Rh₄Pd₅Si₄ (rhodium palladium silicide) in #87 / r2SCAN / electron occupation of the 4d subshell per rhodium atom 8.4 / E_F-referenced center of mass of the occupied Rh 4d partial DOS -2.81 eV / electron occupation of the 4d subshell per palladium atom 9.3 / E_F-referenced center of mass of the occupied Pd 4d partial DOS -3.49 eV / electron occupation of the 3p subshell per silicon atom 2.6 / E_F-referenced center of mass of the occupied Si 3p partial DOS -4.59 eV
germanium oxide in #141 / r2SCAN / electron effective mass in the ab plane 0.29 m₀ / electron effective mass m_e* along the c direction 0.32 m₀
SnK₄SiS₆ in #1 / r²SCAN+rVV10 shifted to the HSE06 gap / long-wavelength refractive index 1.96 / optical permittivity ε_opt 3.83 / 589 nm refractive index 2.02 / long-wavelength Δn 0.116 / birefringence (λ = 589 nm) 0.136 / constringence 20
Sc₃AuAl₃Si₂ (scandium gold aluminum silicide) in #189 / r2SCAN / unscreened intraband plasma energy 3.32 eV / lowest principal unscreened plasma frequency 2.14 eV / lowest plasmon energy 15.58 eV / solar absorptance of an opaque sample 46 % / daylight transmission at 10 nm thickness 19 % / energy width ΔE of the hyperbolic window 0.00 eV